Formula & Space group & Case & Method & Result \\
\hline
Li2Hf(CN2)3 & R-3c & - & r²SCANh & static k value 17 \\
Cs4KSiBiAs2 & No. 11 & - & G0W0 from r²SCAN (with r²SCAN's spin-orbit coupling added) & theoretical Eg^dir (G0W0+SOC) 1.32 eV; theoretical Eg,dir − Eg (G0W0+SOC) 0.12 eV \\
TaCrGe & P-62m & (10-11) surface & r2SCAN meta-GGA & surface energy γ 2.2 J m⁻² \\
InGeS & No. 166 & - & r²SCAN+rVV10 & B0 39 GPa \\
Al2La2SrO7 & No. 107 & - & HSE06 hybrid DFT & magnetization M 0.0 μ_B/atom \\
MgKP7 & No. 19 & - & r2SCAN meta-GGA & density 1.97 g/cm³; decomposition energy ΔEd (compound minus competing phases) 51 meV/atom; E_coh 3.29 eV atom⁻¹ \\
CoLa3O & No. 62 & - & r2SCAN meta-GGA & density 7.09 g/cm³; E_coh 5.10 eV atom⁻¹; N(EF) 0.494 per eV per atom \\
Cu3Ni5Mn2Gd2 & No. 10 & - & r2SCAN meta-GGA & enthalpy of formation -0.3 eV atom⁻¹ \\
MgSb2 & Pna21 & - & r²SCAN+rVV10 & enthalpy of formation -0.2 eV atom⁻¹ \\
AlAsO4 & No. 82 & - & DD-r²SCANH with spin-orbit coupling & theoretical electronic band gap 9.6 eV \\
Zr5S8 & R-3m & - & r2SCAN meta-GGA & degree of current spin polarization (negative when minority-spin dominated) 0.00 %; minimum plasma frequency over all directions 3.47 eV; largest principal value of the plasma frequency tensor 3.75 eV; resistivity–mean free path product 22.8 10⁻¹⁶ Ω m²; best-axis resistivity scaling figure of merit ρ0 × λ 21.7 10⁻¹⁶ Ω m²; (ρλ)_max (worst axis) 25.4 10⁻¹⁶ Ω m² \\
Cu3K2S2I & No. 166 & - & r²SCAN+rVV10 & magnetization M 0.0 μ_B/atom \\